We ran DFT-HSE06 on a peroxide O-O bond arising from self-trapping of holes (net charge +2) in amorphous In-Ga-Zn-O with [In]:[Ga]:[Zn] = 1:4:1 (on atoms within a few Å of an O site at the top of the valence band, originally bonded to Ga at 1.86 Å, Zn at 2.01 Å, Zn at 2.03 Å, Zn at 2.19 Å, Fermi level at the conduction band minimum, against the perfect film) (remark: a learned potential made the glass; not checked against measurements, and a related check on crystals missed; one site in one model) and found that its defect formation energy E^f[X^q] for q = +2 is 4.08 eV.

When CH3CNCH(a) → CH2CNCH(a) + H(a) on IrAl(110)-Al/Ir is calculated with RPBE//rev-vdW-DF2, the activation energy from the adsorbed reactant is 1.30 eV.

When the reaction RuO4 → RuO3* + O* at a full inhibitor layer of iodoethane (bound by EtI → C2H4* + I* + ½ H2; 2.5 per nm²) on Ru(0001) (clean surface) (cell footprint 1.57 nm²) is calculated with r2SCAN+rVV10 (remark: not checked against measurements; from a constrained structure, not a true saddle; the inhibitors move aside, over an unknown barrier), the E_TS relative to the separated reactants is -3.86 eV and the transition-state destabilization by the inhibitor (positive if raised), inhibited minus uninhibited surface at their respective best sites is 1.41 eV.

When an O atom (bonded to 2 In and 1 Ga; 3.15 Å from the defect) at interstitial H (charge -1; as H on metal; nearest metals In at 1.9 Å, In at 2.3 Å, Ga at 3.2 Å, In at 3.2 Å and In at 3.3 Å) in amorphous InGaZnO4 of low density (5.53 g/cm³) is calculated with HSE06 on r2SCAN geometries (remark: such values missed their lab check; a learned potential made the glass; usually not the lowest form at this charge), the ¹⁷O quadrupolar coupling constant C_Q is 4.95 MHz.

When the gas-phase reaction SiBrI3 → SiBrI + I2 is calculated with optB88-vdW//PBE0-D3(BJ) (remark: not checked against measurements), the heat of reaction, ΔH, at 298 K is 241.7 kJ mol⁻¹.

We ran ωB97M-V/SMD//B3LYP-D4 on the first transition state in the aqueous cleavage of the Si-Si bond of Si(OSiH3)2(SiH3)-SiH3 (a cluster model of silicon under its native oxide) by water (3 further explicit waters, in pure water, direct path with no adduct; at this point: Si-O forms, Si-Si breaks and H transfer) and found that its WBI of the Si–Si bond to the leaving group is 0.19, its IAO atomic charge at the Si centre is 1.43 e, its IAO-derived partial atomic charge on the Si being displaced is -0.22 e and its forming-bond Si–O Wiberg index is 0.59.

We ran LC-ωPBE-D3(BJ)/SMD//B3LYP-D4 on aqueous-phase, H2PO4⁻-mediated Si–N hydrolysis of the SiN_x cluster model Si(NH2)2(OH)-NHSiH3 (associative attack at 1 molar etchant, with 3 more water molecules included explicitly) (remark: this method missed its lab check) and found that its Gibbs energy of the seventh transition state relative to the separated reactants (H transfer, 25 °C) is -10.7 kJ/mol, its Gibbs free energy change ΔG from the free reactants to the 7th intermediate (adduct) at 25 °C is -22.9 kJ mol⁻¹, its Gibbs energy of the eighth transition state relative to the separated reactants (Si-N breaks, 25 °C) is -7.0 kJ/mol and its ΔG(separated reactants → product complex) at 25 °C is -64.1 kJ mol⁻¹.

We ran HSE06 on r2SCAN+rVV10 geometries on Lu-doped m-HfO2 (P21/c), 6.25 cat% Lu, with 1.56% compensating O vacancies (in-plane lattice fixed to the polar phase's (001) plane at 0% biaxial strain, most stable orientation of this phase, one Hf30Lu2O63 special quasirandom structure) (remark: not checked against measurements) and found that its calculated band gap (counting any defect levels) is 5.21 eV.

When the gas-phase dissociation SnH2Me2⁻ → SnHMe2⁻ + H is calculated with ωB97M-V//ωB97X-D3(BJ) (remark: not checked against measurements; the ion is at best metastable), the dissociation energy at 0 K is 0.90 eV.

We ran RPBE//rev-vdW-DF2 on the reaction Ir(EtCp)(chd)* → Ir(cyclo[C(CHCH3)CHCHCHCH])(chd)* + H* on Ir(111) (chd: 1,3-cyclohexadiene) and found that its energy of the activated complex relative to the reactant in the gas phase is 1.32 eV.

When interstitial Ir in α-quartz SiO2 (space group P3221) (in its lowest form at each charge) is calculated with DFT-HSE06 (remark: the supercell may bias an open shell's anisotropy; not checked against measurements), the thermodynamic transition level ε(+2/+1) relative to the valence band maximum at a hydrostatic volumetric strain of -1.5% is 2.566 eV, the thermodynamic transition level ε(+2/+1) relative to the valence band maximum at a hydrostatic volumetric strain of +1.5% is 2.487 eV, the ε(+2/+1) − E_VBM at -2% biaxial (001) strain is 2.596 eV, the ε(+2/+1) − E_VBM at +2% biaxial (001) strain is 2.436 eV, the defect level E(+2/+1) − E_v in the most stable orientation, uniaxially stressed along [100] to -1% strain is 2.544 eV and the defect level E(+2/+1) − E_v in the most stable orientation, uniaxially stressed along [100] to +1% strain is 2.521 eV.

We ran DFT-r2SCAN on a Zn atom (bonded to 4 O; 2.40 Å from the defect) at an O vacancy (charge +2; the missing O was bonded to 1 Ga and 3 Zn; nearest metals Ga at 2.1 Å, Zn at 2.4 Å, Zn at 2.4 Å, Zn at 2.6 Å and Zn at 2.9 Å) in a-InGaZnO (In:Ga:Zn = 1:3:6) (remark: not checked against measurements; a learned potential made the glass; includes a lasting rearrangement of the glass; without the cell's charged background, about 0.2 eV higher per unit of positive charge; with the core hole its sign may differ) and found that its initial-state contribution to the Zn 1s binding energy shift from the average over Zn atoms in the defect-free film is 0.03 eV and its defect-induced initial-state shift in the Zn 1s binding energy of the same atom is -0.10 eV.

We ran DFT-r2SCAN on a Ga atom (neighbours O at 1.88, 1.90, 1.95 and 2.08 Å; H at 1.59 Å; nearest metal Ga at 2.94 Å; 1.59 Å from the defect) at an O vacancy holding one H (charge 0; as H on metal; the missing O was bonded to 3 Ga; nearest metals Ga at 1.7 Å, Ga at 1.9 Å, Ga at 2.1 Å, Ga at 2.8 Å and Ga at 3.1 Å) in amorphous Ga2O3 (remark: not checked against measurements; a learned potential made the glass; this method's Ga and In couplings were 30 to 70% too small in two measured radicals; the isotropic part lacks core polarization; this form is never the stable one in HSE06) and found that its ⁶⁹Ga isotropic hyperfine coupling constant is 165 MHz, its principal value of A(⁶⁹Ga) with the smallest magnitude is 159 MHz, its ⁶⁹Ga hyperfine principal value (intermediate in magnitude) is 159 MHz and its gallium-69 principal hyperfine parameter A of largest magnitude is 177 MHz.

We ran rev-vdW-DF2 on loss of a C atom from CCHCHCC* to the Mo(111) surface, leaving CHCHCC* + C* (remark: this method missed its lab check; a much lower path may exist) and found that its activation energy from the adsorbed reactant is 1.24 eV.

When an ordered monolayer of the thiol C6H6S (R-SH → RS* + ½ H2, R = phenyl) on adsorbate-free W(110) surface (areal density 3.54 nm⁻², 1-molecule supercell) is calculated with rev-vdW-DF2 (remark: not checked against measurements), the grafting energy per molecule from the vapour onto the ungrafted surface (favourable when negative) is -2.80 eV, the ΔE_rxn per unit area (vs uncoated surface + gas, negative if exothermic) is -9.9 eV/nm² and the work function of the surface without the monolayer is 5.07 eV.

When the point defect Mo_i in monoclinic HfO2 (total spin moment of 1 μB in the +3 charge state and 2 μB in the +2 charge state, with a metastable structure in the +2 charge state) is calculated with HISS (remark: a lower electronic state was found; such barriers missed their lab check, and real ones can be far lower), the classical e⁻ capture barrier (CCD curve crossing, q_initial = +3) is 0.91 eV and the activation barrier for capture of an electron at charge +3, Marcus model is 0.32 eV.